Simulation summary

r2SCAN+SOC run on Y2SeS2 in #15 finished: volume = 27 Å3/atom
vdW-DF-C09 run on PtSnZrTe6 in #8 finished: volume = 29 Å3/atom
r2SCAN+SOC run on CaBaLi2P2 in #164 finished: volume = 22 Å3/atom
PBE0-1/3 run on Tl2CaGeSe4 in #121 finished: volume = 29 Å3/atom
LDA run on CdHg2ZnS4 in Cm finished: volume = 23 Å3/atom
PET-MAD-S 1.6 (machine-learned potential) run on Zn3CdMgTe5 in #160 finished: volume = 31 Å3/atom
PBEsol run on PbSi3Ge4 in #156 finished: volume = 23 Å3/atom
r2SCAN run on Al3As2Sb in I-4m2, at 4 GPa finished: volume = 24 Å3/atom
rVV10 run on GaAuTe2 in #1, +0.5% biaxial strain in the (001) plane finished: volume = 31 Å3/atom
rVV10 run on Tl3Pd2 in #164 finished: volume = 24 Å3/atom
EAM (force field) run on Ti5Al2 in C2/m, at 6 GPa finished: volume = 17 Å3/atom
r2SCAN run on CuIr2Ag in #123 finished: volume = 14 Å3/atom
r2SCAN run on AlCrMnW in #216 finished: volume = 13 Å3/atom
MACE-MPA-0 (machine-learned potential) run on CaH4O2BrCl in #44 finished: volume = 19 Å3/atom
PBEsol+D3 run on BaN6 in Fddd finished: volume = 16 Å3/atom
PET-MAD-S 1.6 (machine-learned potential) run on RuAg in Pm-3m finished: volume = 15 Å3/atom